First-principles data

| crystal | system | theory | remark | lowest principal static dielectric constant | intermediate principal value of the static permittivity tensor | maximum principal static relative permittivity |
|---|---|---|---|---|---|---|
| Zr-doped rutile TiO2 (2 Zr replacing Ti in 8 formula units) | one quasi-random cell, stress-free, space group P1, the ideal rutile cell's axes a ≤ b, single domain at 0 K and fixed strain | DFT (LDA) | the same calculation in r2SCAN+rVV10 missed its lab check; a very soft mode makes the permittivity uncertain along one axis; the cell is polar, so this may be a frozen ferroelectric's response; undoped rutile TiO2 comes out much too soft | 105 | 206 | 253 |
| rutile-structured TiO2 | (110) film strained 50% of the way to the lattice of MoO2, space group Imma, the ideal rutile cell's axes a ≤ b, single domain at 0 K and fixed strain | r2SCAN+rVV10 with PBEsol's Born charges and ε∞ | this method missed its lab check; undoped rutile TiO2 comes out much too soft | 90.4 | 101 | 157 |
| TiO2:Ga (rutile, 2 Ga_Ti + 1 V_O in 8 f.u.) | lowest-energy configuration found, (001) film under -2% biaxial strain, space group P1, ideal rutile axes with a ≤ b, single domain, constant strain, 0 K | DFT-PBEsol | the same calculation in r2SCAN+rVV10 missed its lab check; functionals disagree on whether it's polar; the cell is polar, so this may be a frozen ferroelectric's response; undoped rutile TiO2 comes out much too soft | 54.9 | 77.7 | 124 |
| (Ga, H) co-doped rutile TiO2 (1 Ti-site Ga and 1 interstitial H in 8 f.u.) | most stable configuration found, fully relaxed cell, P1 symmetry, parent rutile axes a ≤ b, monodomain response at 0 K and fixed strain | DFT (LDA) | the same calculation in r2SCAN+rVV10 missed its lab check; undoped rutile TiO2 comes out much too soft | 78.6 | 130 | 134 |
| rutile TiO2 with 1 Be for Ti and 1 O vacancy in 12 formula units | lowest arrangement found, stress-free, space group P1, the ideal rutile cell's axes a ≤ b, single domain at 0 K and fixed strain | DFT (LDA) | the same calculation in r2SCAN+rVV10 missed its lab check; the cell is polar, so this may be a frozen ferroelectric's response; undoped rutile TiO2 comes out much too soft | 75.0 | 81.3 | 160 |
| anatase TiO2 co-doped with 1 Y substituting for Ti and 1 interstitial Li per 8 formula units | space group P1, lowest-energy configuration sampled, fully relaxed at zero pressure, a ≤ b in the parent anatase frame, single domain, strain held fixed, 0 K | r2SCAN+rVV10 with PBEsol's Born charges and ε∞ | this method missed its lab check; functionals give different space groups; the cell is polar, so this may be a frozen ferroelectric's response | 20.9 | 37.4 | 77.4 |
| perovskite SrTiO3 with 1 Zn_Ti and 2 Ta_Ti substitutions in 4 formula units | most favorable arrangement found, cell and ions relaxed, space group P1, pseudo-cubic axes with a ≤ b ≤ c, monodomain fixed-strain response at 0 K | DFT-PBEsol | the same calculation in r2SCAN+rVV10 missed its lab check; a very soft mode makes the permittivity uncertain along one axis; functionals disagree over twofold along one direction; functionals disagree on whether it's polar; the cell is polar, so this may be a frozen ferroelectric's response; omits the quantum motion that keeps real SrTiO3 non-polar | 157 | 259 | 370 |
| Ruddlesden-Popper Sr3Ti2O7 | (001) film clamped to the lattice of SrRuO3, space group I4/mmm, the ideal Ruddlesden-Popper cell's axes a ≤ b, single domain at 0 K and fixed strain | DFT (LDA) | the same calculation in r2SCAN+rVV10 missed its lab check | 26.1 | 157 | 164 |
| perovskite phase of BaTiO3 | (110) film at -2% biaxial strain, space group Amm2, pseudocubic axes a ≤ b, single domain at 0 K and fixed strain | DFT (LDA) | the same calculation in r2SCAN+rVV10 missed its lab check; the cell is polar, so this may be a frozen ferroelectric's response | 64.7 | 79.7 | 133 |
| perovskite SrHfO3 with 1 Y for Hf and 1 interstitial H in 8 formula units | lowest arrangement found, stress-free, space group P1, pseudocubic axes a ≤ b ≤ c, single domain at 0 K and fixed strain | DFT-PBEsol | the same calculation in r2SCAN+rVV10 missed its lab check; the cell is polar, so this may be a frozen ferroelectric's response | 25.7 | 30.5 | 38.2 |
| Zr-substituted perovskite CaTiO3 (4 Zr on Ti sites per 8 formula units) | one special quasirandom structure, stress-free geometry, space group P1, pseudocubic a ≤ b ≤ c, mechanically clamped single domain at 0 K | DFT (LDA) | the same calculation in r2SCAN+rVV10 missed its lab check; the cell is polar, so this may be a frozen ferroelectric's response; r2SCAN+rVV10 overestimates undoped CaTiO3's permittivity | 38.4 | 46.0 | 76.9 |
| rock-salt MgO with 4 Be for Mg in 16 formula units | one quasi-random cell, (001) film at +1% biaxial strain, space group P1, pseudocubic axes a ≤ b, single domain at 0 K and fixed strain | r2SCAN+rVV10 with PBEsol's Born charges and ε∞ | this method missed its lab check; r2SCAN+rVV10 misses the rise in permittivity seen in real (Be,Mg)O films | 8.78 | 9.49 | 11.1 |
| Si-doped rutile TiO2 (1 Si replacing Ti in 8 formula units) | (001) film at +2% biaxial strain, space group C2, the ideal rutile cell's axes a ≤ b, single domain at 0 K and fixed strain | r2SCAN+rVV10 with PBEsol's Born charges and ε∞ | this method missed its lab check; functionals disagree on how polar it is; the cell is polar, so this may be a frozen ferroelectric's response; undoped rutile TiO2 comes out much too soft | 69.3 | 94.5 | 104 |
| perovskite SrTiO3 with 1 Ga_Ti and 1 Nb_Ti substitutions in 8 formula units | most favorable arrangement found, cell and ions relaxed, space group P1, pseudo-cubic axes with a ≤ b ≤ c, monodomain fixed-strain response at 0 K | DFT (LDA) | the same calculation in r2SCAN+rVV10 missed its lab check; functionals disagree over twofold along one direction; the cell is polar, so this may be a frozen ferroelectric's response; omits the quantum motion that keeps real SrTiO3 non-polar | 136 | 155 | 300 |
| 4-formula-unit SrTiO3 perovskite supercell with 1 La substituted for Sr and 1 Al for Ti | lowest arrangement found, (111) film clamped to the lattice of SrRuO3, space group P1, pseudocubic axes a ≤ b ≤ c, single domain at 0 K and fixed strain | DFT (LDA) | the same calculation in r2SCAN+rVV10 missed its lab check; functionals disagree on how polar it is; for one orientation of the dopants; the cell is polar, so this may be a frozen ferroelectric's response; omits the quantum motion that keeps real SrTiO3 non-polar | 60.7 | 98.7 | 183 |
| rutile TiO2/HfO2 (110) superlattice | single-domain P-1 phase at 0 K, repeating sequence of 2 and 2 cation layers, strain clamped at the stress-free state, undistorted rutile axes with a ≤ b | r2SCAN+rVV10 with PBEsol's Born charges and ε∞ | this method missed its lab check; undoped rutile TiO2 comes out much too soft | 22.9 | 40.6 | 79.6 |
| rutile TiO2 with 2 Sc for Ti and 1 O vacancy in 8 formula units | lowest arrangement found, (110) film at -2% biaxial strain, space group Imm2, the ideal rutile cell's axes a ≤ b, single domain at 0 K and fixed strain | DFT (LDA) | the same calculation in r2SCAN+rVV10 missed its lab check; for one orientation of the dopants; undoped rutile TiO2 comes out much too soft | 17.8 | 31.4 | 33.4 |
| (Al + F)-doped rutile TiO2 (8-f.u. cell, 1 Ti replaced with Al, 1 O replaced with F) | lowest-energy config. found, (110) film strained to match SnO2, s.g. P1, ideal rutile axes a ≤ b, monodomain, 0 K, const. strain | DFT-PBEsol | the same calculation in r2SCAN+rVV10 missed its lab check; the cell is polar, so this may be a frozen ferroelectric's response; undoped rutile TiO2 comes out much too soft | 36.3 | 39.4 | 73.3 |
| rutile TiO2 with 2 Mg for Ti and 2 O vacancies in 8 formula units | lowest arrangement found, stress-free, space group P1, the ideal rutile cell's axes a ≤ b, single domain at 0 K and fixed strain | DFT-PBEsol | the same calculation in r2SCAN+rVV10 missed its lab check; the rutile cell is probably only metastable; undoped rutile TiO2 comes out much too soft | 17.6 | 22.9 | 31.4 |
| rutile TiO2 with 2 Al for Ti and 1 O vacancy in 16 formula units | lowest arrangement found, (110) film at +2% biaxial strain, space group Cm, the ideal rutile cell's axes a ≤ b, single domain at 0 K and fixed strain | DFT-PBEsol | the same calculation in r2SCAN+rVV10 missed its lab check; the rutile cell can't hold a distortion that may lower it; for one orientation of the dopants; the cell is polar, so this may be a frozen ferroelectric's response; undoped rutile TiO2 comes out much too soft | 51.7 | 144 | 479 |
| rutile-structured TiO2 | (110) film clamped to the lattice of RuO2, space group Cmm2, the ideal rutile cell's axes a ≤ b, single domain at 0 K and fixed strain | DFT (LDA) | the same calculation in r2SCAN+rVV10 missed its lab check; the cell is polar, so this may be a frozen ferroelectric's response; undoped rutile TiO2 comes out much too soft | 93.3 | 104 | 159 |
| perovskite-type SrTiO3/SrHfO3 superlattice with (111) interfaces | (m, n) = (1, 1) cation planes, relaxed to stress σ = 0, SG P21/c, pc axes a ≤ b ≤ c, single domain, T = 0 K, const. strain | r2SCAN+rVV10 with PBEsol's Born charges and ε∞ | this method missed its lab check; omits the quantum motion that keeps real SrTiO3 non-polar | 46.2 | 52.7 | 59.2 |
| TiO2:Mg (rutile, 1 Mg_Ti + 1 V_O in 8 f.u.) | lowest-energy config. found, (110) film strained to match SnO2, s.g. P1, ideal rutile axes a ≤ b, monodomain, 0 K, const. strain | DFT-PBEsol | the same calculation in r2SCAN+rVV10 missed its lab check; for one orientation of the dopants; the cell is polar, so this may be a frozen ferroelectric's response; undoped rutile TiO2 comes out much too soft | 27.5 | 32.6 | 53.7 |
| perovskite SrSnO3 | (001) film at -2% biaxial strain, space group P21/m, pseudocubic axes a ≤ b, single domain at 0 K and fixed strain | r2SCAN+rVV10 with PBEsol's Born charges and ε∞ | not checked against measurements | 13.5 | 14.6 | 18.8 |